Simulation summary

With r²SCAN+D3(BJ), we obtain for In incorporated on the Hg sublattice (4-fold site) in Hg2TeBr3 (space group P2_1/c, #14) (6.25% In substitution) a total spin moment per cell of 1 μB and a largest atomic spin magnetic moment of 0.277 μB.

With r2SCAN, we obtain for vanadium incorporated on the Si sublattice in wurtzite-derived BeSiN2 (1 out of 8) a total spin moment per cell of 1 μB and a largest atomic spin magnetic moment of 0.806 μB.

With r²SCAN+rVV10, we obtain for a neutral Al vacancy in In3Al2N5 (space group Imm2) (30-atom cell) a total spin moment per cell of 3 μB and a largest atomic spin magnetic moment of 0.675 μB.

Calculations on Cr incorporated on the B sublattice in wurtzite BP (1 out of 36) with PBEsol (remark: doubtful: the moment doesn't fit the electron count, so bands are partly filled on this k-mesh) yield a total spin moment per cell of 2.778 μB and a largest atomic spin magnetic moment of 2.084 μB.

Calculations on Pd incorporated on the Mg sublattice (site 1 of 2) in beta-MgMoO4 (space group C2/m, #12) (1 out of 4) with r2SCAN yield a total spin moment per cell of 2 μB and a largest atomic spin magnetic moment of 1.344 μB.

Calculations on Zn incorporated on the Cu sublattice in 2H-CuAlO2 (space group P6_3/mmc, #194) (1 out of 8) with r2SCAN yield a total spin moment per cell of 0.938 μB and a largest atomic spin magnetic moment of 0.192 μB.

Calculations on Fe incorporated on the Mg sublattice in BaMgBiF (space group P4/nmm, #129) (1 out of 8) with r2SCAN yield a total spin moment per cell of 4 μB and a largest atomic spin magnetic moment of 3.414 μB.

Calculations on the neutral Na vacancy in NaBiTi2O6 (space group P4mm, #99) (40 atoms per supercell) with vdW-DF2 (remark: doubtful) yield a total spin moment per cell of 0.102 μB and a largest atomic spin magnetic moment of 0.007 μB.

Calculations on Fe incorporated on the Sn sublattice in Zn2SnSiN4 (space group I-4, #82) (1 out of 5) with PBEsol yield a total spin moment per cell of 4 μB and a largest atomic spin magnetic moment of 2.930 μB.

With TASK, we obtain for Cu incorporated on the Mn sublattice in RbMnI3 (space group P6_3/mmc, #194) (1 out of 6) a total spin moment per cell of 4 μB and a largest atomic spin magnetic moment of 4.508 μB.

Calculations on a neutral Ca vacancy in Na3Ca2BiO6 (space group Fddd) (24-atom cell) with r2SCAN yield a total spin moment per cell of 2 μB and a largest atomic spin magnetic moment of 0.387 μB.

With r2SCAN, we obtain for the neutral Mn vacancy (4-fold site) in BaSr2Mn2Si4O14 (space group C2, #5) (46 atoms per supercell) a total spin moment per cell of 9 μB and a largest atomic spin magnetic moment of 3.376 μB.

With PBEsol, we obtain for Co incorporated on the Ga sublattice in wurtzite GaP (1 out of 18) (remark: doubtful: the moment doesn't fit the electron count, so bands are partly filled on this k-mesh) a total spin moment per cell of 1.251 μB and a largest atomic spin magnetic moment of 0.807 μB.

Calculations on vanadium incorporated on the Cd sublattice (next to 4 Te) in Mg2Cd2SeTe3 (space group R3m, #160) (1 out of 8) with PBEsol (remark: doubtful: the moment doesn't fit the electron count, so bands are partly filled on this k-mesh) yield a total spin moment per cell of 2.841 μB and a largest atomic spin magnetic moment of 2.432 μB.

With r2SCAN, we obtain for the neutral As vacancy in CaAsN (space group P2_1/m, #11) (48 atoms per supercell) (remark: doubtful: the moment doesn't fit the electron count, so bands are partly filled on this k-mesh) a total spin moment per cell of 1.167 μB and a largest atomic spin magnetic moment of 0.508 μB.

With PBEsol, we obtain for Ga substituting for Sn in Cd3ZnSn2O8 (space group Imm2) (1 in 4) a total spin moment per cell of 1 μB and a largest atomic spin magnetic moment of 0.148 μB.